r2SCAN+rVV10 run on ScGe2SbTe5 (P3m1), -1% biaxial strain in the (0001) plane finished: atomic volume = 28.7 Å³/atom
r²SCAN run on In4SeS (R-3m), at 4 GPa finished: atomic volume = 24.1 Å³/atom
WC run on O3-NaCoO2 (R-3m), -1% uniaxial strain along [1-100] finished: atomic volume = 9.3 Å³/atom
HSEsol run on AgYBa₂O₄ (P4/mmm), at a pressure of 20 GPa finished: atomic volume = 16.6 Å³/atom
rVV10 run on O (Cmcm), input structure: Cmcm, No. 63 (remark: doubtful) finished: atomic volume = 11.7 Å³/atom
SG4 run on In5P2Bi2Sb (C2), -0.75% biaxial strain in the (001) plane finished: atomic volume = 31.3 Å³/atom
revTPSS run on In₂GaPBi₂ (I-4m2) finished: atomic volume = 31.8 Å³/atom
PET-OMAD-S (machine-learned potential) run on Ta6Mo (I4/mmm), at 1.5 GPa finished: atomic volume = 17.1 Å³/atom
HSE06 run on Hg2Zn2SeTe3 (P-4m2) finished: atomic volume = 30.4 Å³/atom
r²SCAN run on Cd4Se2STe (Cm) finished: atomic volume = 29.5 Å³/atom
r²SCAN run on LaPt4CuGa2 (C2/m), +1.5% biaxial strain in the (001) plane finished: atomic volume = 17.7 Å³/atom
PBEsol run on InScY₂O₆ (R-3) finished: atomic volume = 13.4 Å³/atom